## SrSn₂Te₃ (010) surface (space group C2/m), 6.8-Å-thick slab
PBEsol results
work function: 4.9 eV

## NaLi3S4 (space group C222)
vdW-DF3-opt1 results
remark: doubtful: the cell and its end members may not have kept one structure
mixing energy relative to LiS and NaS in the I4/mmm structure: 16.64 meV/atom

## Ca₂Pd (101̄0) surface (space group P6̄2m), 20.5-Å-thick slab
r2SCAN+SOC results
remark: doubtful: it includes the strain energy of another functional's geometry
surface energy per unit area: 0.5 J m-2

## Cd3Hg2S4Se (space group I-4m2), (100) surface, 4.2 Å film
r²SCAN results
theoretical VBM–CBM gap: 1.8 eV

## LiCuAl2Se4 (space group I-4), Zn substituting for Li, 1 in 8
HSE06 results
theoretical maximum bandgap in the neighbourhood of the Fermi energy: 2.790 eV
theoretical highest occupied to lowest unoccupied eigenvalue gap: 0.000 eV

## LaAlGe₂ (space group P3̄m1)
r²SCAN results
average volume per atom: 23 Å³ per atom

## Zr3ZnN (space group Cmcm), neutral Zr vacancy (15-fold site), 30-atom cell
HISS results
DOS within ~0.4 eV of E_F: 0.454 states/eV per atom

## NbCo6Al5 (space group Cmmm), (010) surface, 18.3 Å film
vdW-DF2 results
remark: doubtful: it includes the strain energy of another functional's geometry
surface energy per unit area: 1.5 J m-2

## LaCoPO (100) surface (space group P4/nmm), 3.9-Å-thick slab
PBEsol+DMFT results
maximum long-time d-shell magnetic moment in the paramagnetic phase: 0.145 μB
largest equal-time local magnetic moment of any d shell: 1.393 μB
quasiparticle mass enhancement factor m*/m_b: 1.206

## YZr₅Zn₆ (space group Immm)
r2SCAN+SOC results
remark: doubtful: it includes the strain energy of another functional's geometry
enthalpy of formation: -0.3 eV/atom

## ZrNb2CN2 (space group P-3m1), (10-10) surface, 8.2 Å film
r²SCAN results
⟨d_NN⟩: 2.100 Å
vertical distance between the film's topmost and bottommost nuclei: 6.840 Å
smallest interatomic separation: 2.018 Å

## Mg₂YAs₂ (0001) surface (space group P3̄m1), 13.7-Å-thick slab
r²SCAN results
theoretical VBM–CBM gap: 0.0 eV

## LiTi3O6 (space group R3), neutral Ti-on-Li antisite, 40-atom cell
mBEEF results
DOS within ~0.4 eV of E_F: 0.406 states/eV per atom
spin polarization around the Fermi energy: 51.54 %
net spin magnetization integrated over the cell: 6.969 μB
maximum site-projected spin moment: 0.917 μB

## Zr6C2O (space group Pnnm), (010) surface, 11.3 Å film
SCAN+rVV10 results
work function: 3.1 eV

## W2Mo2S5Te3 (space group Pm), neutral Te vacancy (site 2 of 3), 24-atom cell, from the pure elements
r²SCAN results
remark: doubtful: it includes the strain energy of another functional's geometry
E_form: 2.4 eV

## Cd₂In₃AlO₈ (space group R3̄m), substitutional Pb on the In site, on 1 of 6 sublattice sites
HSE06 results
theoretical maximum bandgap in the neighbourhood of the Fermi energy: 1.799 eV
theoretical highest occupied to lowest unoccupied eigenvalue gap: 0.000 eV

## Mg₂Cd₃S₄Se (112̄0) surface (space group R3m), 8.2-Å-thick slab
rev-vdW-DF2 results
VBM depth below vacuum: 6.2 eV

## CoCuSn₆ (space group R3̄)
PBEsol results
enthalpy of formation: 0.0 eV/atom

## Sc₂Hf₃N₄ (101̄0) surface (space group P3̄m1), 11.0-Å-thick slab
r2SCAN+SOC results
work function: 3.8 eV

## HfTiPd₂Cu₂Al₂ (space group P4̄m2)
r²SCAN results
unit-cell parameter a: 4.379 Å
c-axis lattice parameter: 6.201 Å
ρ: 8.661 g/cm³
⟨d_NN⟩: 2.660 Å
mean nearest-neighbour (NN) distance of hafnium for a coordination number of 14: 2.884 Å

## tetragonal scheelite BiVO₄
PBEsol+U results
theoretical VBM–CBM gap: 2.3 eV

## Ta5Ru (space group P4/mmm), (110) surface, 11.3 Å film
r2SCAN+SOC results
work function: 4.6 eV

## P, As substituting for P in a sheet, 1 in 48
r²SCAN results
substitution energy E_sub: 0.1 eV

## V2NiSi2 (space group C2/m)
PBEsol results
enthalpy of formation: -0.5 eV/atom

## TaNb₄ (001) surface (space group I4/m), 9.8-Å-thick slab
LDA results
remark: doubtful: it includes the strain energy of another functional's geometry
surface energy per unit area: 2.7 J m-2

## Zn7S6Se (space group Cm), neutral S vacancy (site 5 of 6), 28-atom cell, from the pure elements
r²SCAN results
E_form: 4.1 eV

## Mg₂Y₃Au₃Zn (010) surface (space group Amm2), 19.5-Å-thick slab
HSE06 results
work function: 3.4 eV

## HfSnS₃Se (space group P1̄), substitutional Cl on the S site (site 1 of 3), on 1 of 12 sublattice sites
BEEF-vdW results
remark: doubtful: it includes the strain energy of another functional's geometry
substitution energy E_sub: -0.3 eV

## CaPd₂Au₄ (space group I4/mmm), substitutional Cd on the Pd site, on 1 of 8 sublattice sites
PBEsol results
substitution energy E_sub: -0.4 eV

## CaIn3 (space group P63/mmc), neutral Ca-on-In antisite, 24-atom cell, Ca-rich
LDA results
remark: doubtful: it includes the strain energy of another functional's geometry
E_form: -0.9 eV

## FeCo₃Pd₂ (101̄0) surface (space group P3̄m1), 4.5-Å-thick slab
PBEsol results
surface energy per unit area: 2.1 J m-2

## Ba₂Pt₃PdGa₄ (space group C222), neutral Pt on the Ga site (site 2 of 3), 30-atom supercell, elemental reference states
r2SCAN+SOC results
remark: doubtful: it includes the strain energy of another functional's geometry
E_form: 0.6 eV